Simulation summary

Experimentally, Si (Fd-3m) has a defect level above the valence band of 0.15 eV (for Ni, donor, substitutional, DLTS). At the DD-RSH-CAM level, a nickel substitutional in diamond cubic Si (remark: less sure for a partly filled d or f shell; a charge may not be stable; this method missed its lab check) shows an ε(1+/0) − E_v of 0.37 eV and an E_c − ε(1+/0) of 0.72 eV.
At the PBEsol level, the band of the antisymmetric Hf-Cl stretch of Cl bonded to Hf (mixed with the antisymmetric In-O stretch of O bonded to Hf and three In; the higher in wavenumber of 2 such; one mode per cell) at the reacting site after the step O-H* + HfCl4 → O-HfCl3* + HCl on hydroxylated (111) surface of bixbyite In2O3 with a bridging OH density of 3.4 nm⁻² (1.8 nm² cell) (remark: the product may have lower forms) shows an average length of the stretching bonds of 2.344 Å.
According to harmonic transition-state theory on r2SCAN+rVV10//rev-vdW-DF2, HCN* → CH* + N* on the Al-terminated D0₂₃ ZrAl3(110) surface (remark: the same calculation in rev-vdW-DF2 missed its lab check on barriers) has a lg(k_fwd/s⁻¹) at 200 °C of 7.3, a lg(k_fwd/s⁻¹) at 300 °C of 8.3, a lg(k_fwd/s⁻¹) at 400 °C of 9.0, a log10(k_rev/s⁻¹) at 300 °C, per site at unit coverages of -2.6 and a log10 of the reaction probability per incident gas molecule at 300 °C of 0.0.
At the ωB97M-V//r2SCAN+rVV10 level, the reaction O-H* + SiH3(NiPr2) → O-SiH3* + HNiPr2 (first ligand exchange) on amorphous SiO2 with 4.1 OH/nm² (1.45 nm² cell) (remark: r2SCAN+rVV10 missed its lab check on barriers; one patch of a glass that a learned potential made; the reference surface relaxed to a lower form) shows an E_act, greatest rise from an energy minimum to a first-order saddle point of 0.17 eV and a reverse reaction barrier, largest minimum-to-saddle-point rise of 0.36 eV.
According to PBEsol on r2SCAN geometries, nickel diffusion by exchange with a vacancy in cubic IrAl [Pm-3m, #221] (on Ir's site, paired with a vacancy of Ir) (remark: not checked against measurements; may not be converged with the cell's size) has an impurity–vacancy binding energy (positive if attractive) of -0.16 eV.
At the HSE06-D3(BJ)//r2SCAN+rVV10 level, the reaction Cu(SMe2)2* + 2 Cl* → Cu vacancy + CuCl2(SMe2)2(g) at a top Cu atom (originally bonded to 4 Cl) on (001) CuCl2 (1.67 nm² cell) (remark: not checked against measurements; a lower magnetic state may exist; a state may be metastable; its electronic state is in doubt) shows an etch product desorption energy of 2.20 eV.
According to r2SCAN, a free-standing 2.23 nm thick (0001) film of Re [P63/mmc] (10 atomic layers, 300 K, current along [11-20]) (remark: not checked against measurements) has a ballistic electrical conductance per unit width with a rigid -0.2 eV shift of the Fermi level of 37.8 G₀/nm, a ballistic electrical conductance per unit width with a rigid -0.1 eV shift of the Fermi level of 33.0 G₀/nm, a ballistic electrical conductance per unit width with a rigid +0.1 eV shift of the Fermi level of 28.2 G₀/nm and a ballistic electrical conductance per unit width with a rigid +0.2 eV shift of the Fermi level of 27.5 G₀/nm.
According to RPBE, a single Al adatom on Al(111) with a 3:1 Al:Ag mixed surface layer (remark: the same calculation in r2SCAN+rVV10 missed its lab check on metal adatoms; the added element's arrangement is assumed) has an E_b of the adatom relative to the free atom (negative = bound) of -2.287 eV.
At the r2SCAN level, tantalum substituting for zirconium in orthorhombic ZrSi2 [Cmcm, #63] (remark: not checked against measurements) shows a dissolution energy of Ta with elemental bulk Ta and Zr as reference states of 1.38 eV.
At the r2SCAN+rVV10 with HSE06 band edges level, Au on Sb's site in orthorhombic Sb2Se3 [Pnma] (on the 4c site with 6 Se neighbours at a mean 2.95 Å) (remark: spin-orbit coupling matters here, and is left out; less sure for a partly filled d or f shell; a charge may not be stable) shows an ε(4+/0) − E_v of 0.15 eV, an E_c − ε(4+/0) of 1.26 eV, an ε(0/1-) − E_v of 0.65 eV, an E_c − ε(0/1-) of 0.76 eV, an ε(1-/2-) − E_v of 0.74 eV and an E_c − ε(1-/2-) of 0.67 eV.
According to HSE06 on r2SCAN+rVV10 geometries, zb-ZnO:In with In on 12.5% of cation sites and compensating cation vacancies on 6.25% (stress-free, one quasi-random Zn39In6O48 cell) (remark: not checked against measurements) has an E_VBM − E_VBM(wurtzite), aligned at the anions of 0.07 eV and a conduction-band offset relative to the wurtzite phase, aligned at the anions of -0.19 eV.
According to LAK on r2SCAN geometries, an O atom (bonded to 1 Ga and 3 Zn; 3.98 Å from the defect) at interstitial H (charge -1; as a hydroxyl; nearest metals Ga at 2.5 Å, Ga at 2.6 Å, Zn at 2.6 Å, Zn at 2.9 Å and Zn at 3.4 Å) in a-Ga-Zn-O (cation ratio Ga:Zn = 1:1) (remark: such values missed their lab check; a learned potential made the glass; metals trap two of the electrons; includes a lasting rearrangement of the glass) has a ¹⁷O QCC (C_Q) of -1.20 MHz.
At the PBEsol level, 4-atom Mg cluster on the Cu(100) surface (lowest form found, unreacted with the surface) (remark: the same calculation in r2SCAN+rVV10 missed its lab check) shows a cluster binding energy per atom vs. separated adatoms on the surface (positive = bound) of 0.08 eV, a formation energy per atom with respect to bulk metal of -0.33 eV, a per-atom atomization energy of the supported cluster, to free atoms and the bare surface of 2.05 eV and an E_frag (2 + 2 atoms, fragments adsorbed) of 0.09 eV.
At the level of a mean-field microkinetic model on optB88-vdW//rev-vdW-DF2 (worse than guessing on published processes), thermal ALD of CoSi2 on Co/Si-terminated CoSi2(110) from Co2(CO)8, then SiH3CH3 (doses: 10 Pa for 2 s then 100 Pa for 10 s, with 5 s purges) (remark: this model missed its lab check; growth from the precursor alone may be false; the model has no sink for the precursor's carbon, so any that stays limits growth; saturation is unsure, as dense layers rebuild the surface; no growth of CoSi2, with solid C favoured; that may be false, as this functional puts deposition too far uphill) shows a net growth per cycle of cobalt at a deposition temperature of 100 °C of 0.00 atoms/nm², a net growth per cycle of silicon at a deposition temperature of 100 °C of 0.00 atoms/nm², a net growth per cycle of cobalt at a deposition temperature of 300 °C of 0.00 atoms/nm², a net growth per cycle of silicon at a deposition temperature of 300 °C of 0.00 atoms/nm², a net growth per cycle of cobalt at a deposition temperature of 400 °C of 0.00 atoms/nm² and a net growth per cycle of silicon at a deposition temperature of 400 °C of 0.00 atoms/nm².
According to B3LYP-D4/C-PCM, the first intermediate in the aqueous cleavage of the Ti-O bond of TiF3-OSi(OH)3 (a cluster model of a silicate of Ti) by HF2⁻ (3 further explicit waters, etchant at 1 mol/L, a path on which the metal first binds the new group; at this point: with the bond whole and a new group other than water on the metal) has a r(Ti–O_leaving) of 1.798 Å.
According to r2SCAN+rVV10, the reaction N2H4(g) + C2H5* → N2H3* + C2H6(g) (exchange with a surface group; the molecule's H atom bonds to the surface group's C atom, and the rest of the molecule stays on the surface) at a surface Ga atom on otherwise hydrogen-covered GaN(0001) surface (H on three top atoms in four, a neighbouring Ga bears H, 1.05 nm² cell) has a net Bader charge of the reacting C atom at the saddle point of -0.39 e, a net Bader charge of the reacting N atom at the saddle point of -0.89 e and a net Bader charge of the reacting H atom at the saddle point of 0.31 e.
At the r2SCAN with a full core hole level, an O atom (neighbours Ga at 1.77 Å (which has 4 O), Ga at 1.80 Å (4 O); 2.2 Å from the defect) at an O vacancy (charge +2; the missing O was bonded to 1 In and 2 Ga; nearest metals Ga at 2.0 Å, In at 2.4 Å, Ga at 2.5 Å, Ga at 3.4 Å and Ga at 3.7 Å) in a-In-Ga-O (cation ratio In:Ga = 1:5) (1 eV broadening, energy scale calibrated to ZnO's measured peak) (remark: such values missed their lab check; a learned potential made the glass; the structure isn't a minimum in HSE06; includes a lasting rearrangement of the glass) shows an O K-edge absorption threshold (taken at a cross-section of 0.25 Mb) of 531.30 eV, a spectral centroid E_c of the oxygen K-edge absorption in the range 528 to 548 eV of 538.56 eV, an O K-edge NEXAFS peak position (1st of 4) of 533.2 eV, an O K-edge absorption peak energy (2nd of 4 peaks) of 536.1 eV, a photon energy at the 3rd of 4 O K-edge absorption maxima of 541.6 eV and a position of the 4th of 4 absorption peaks at the O K edge of 543.9 eV.
According to r2SCAN+rVV10, monolayer InS (GaSe type) on monolayer ZrSe2, antiparallel-stacked, AbC BaaB (sites lettered from the bottom, anions in capitals, strained to a common lattice) (remark: not checked against measurements) has an energy relative to AbC AccA stacking of 12.49 meV per unit cell, a vertical distance between the nearest atomic planes of adjacent layers of 3.131 Å, an electrostatic potential difference (vacuum above minus vacuum below) of -54.2 mV, a rigid-layer shear mode frequency of 12.5 cm-1, an out-of-plane rigid-layer mode frequency of 27.8 cm-1 and a Δn_e transferred from the lower to the upper layer of 1.57 ×10¹² cm⁻².
At the r2SCAN+rVV10 level, a C atom (bonded to H and 2 C; 3.0 Å above the adsorbate-free surface's top heavy atom) of adsorbed Pt(MeCp)Me3 (with a ligand detached from its metal) on bare AlN(10-10) (coverage 1.08 per nm²) (remark: partly dissociated, with a bond stretched by over 18%) shows an interatomic distance between bonded C and H atoms of 1.08 Å, a minimum C–C bond length of 1.39 Å and a d_max(C–C) of 1.41 Å.
At the r2SCAN-D4//ωB97X-D3(BJ) level, the product complex (PC) for the ligand exchange Mo(CH3)2F4(g) + Al(CH3)3(g) → Mo(CH3)3F3(g) + Al(CH3)2F(g) (singlet) (remark: not checked against measurements) shows an enthalpy relative to the separated reactants at 298 K of -191.5 kJ mol⁻¹.
At the PBEsol on rescaled r2SCAN geometries level, an interstitial sulfur atom in orthorhombic TiSi2 [Fddd, #70] (S takes a site of Si and pushes that atom out, under 1 bar of S2, if no compound forms) (remark: not checked against measurements; the lowest interstitial has a host atom off its site, which may take a high barrier to reach) shows a log10 of the equilibrium concentration of dissolved S in atoms per host atom at 400 °C of -15.8 and a log10 of the equilibrium concentration of dissolved S in atoms per host atom at 800 °C of -11.4.
At the PBEsol level, silicon atoms randomly occupying cobalt lattice sites in orthorhombic Co2Si [Pnma, #62] (6.2 per 100 lattice sites, or 9% of the Co sites, begun with parallel moments) (remark: any ferromagnetism of this host is weak, and may not be real) shows a mean absolute local magnetic moment of 0.12 μB and a maximum absolute atomic magnetic moment of 0.56 μB.
At the r2SCAN level, an O vacancy with one extra F atom near the interface between (001)-oriented bixbyite In2O3 and an amorphous Al2O3 overlayer (0.0 Å into the amorphous Al2O3 from interface 2) (remark: one site in one model; includes a wider rearrangement of the stack; a lower structure may be missing; not checked against measurements) shows an energy gained by binding a free F atom with the Fermi level at the top of the valence band of bixbyite In2O3 of 4.48 eV, a F removal energy referenced to the free atom at E_F = (E_c + E_v)/2 of bixbyite In2O3 (positive if bound) of 5.32 eV and an E_bind(F) (isolated-atom reference, exothermic positive, E_F = E_CBM of bixbyite In2O3) of 6.15 eV.
At the ωB97M-V/SMD//B3LYP-D4 level, Sc-O bond breaking by OH⁻(aq) in Sc2O3 modeled as a ScF2(H2O)-OSc(OH)2(H2O) cluster (3 further explicit waters, etchant at 1 mol/L, hydrolysis) (remark: this method missed its lab check; the change with temperature is unreliable; the metal has fewer neighbors than in many solids, so may react far more easily than its film; the metal may hold too few waters; ωB97M-V's barriers on metals are below measured ones; forms with a further bridge, which can be much lower, were left out) shows a ΔG‡ at 80 °C (maximum rise in G from the reactants or any prior minimum) of 38.0 kJ mol⁻¹ and a log₁₀(k_TST/s⁻¹) per bond (80 °C, [etchant] = 1 M) of 7.2.